Computed values

Crystal	Symmetry	Functional	Volume [A^3/atom]
CuCrTiS4	Ima2, No. 46	MACE-MPA-0 (machine-learned potential)	18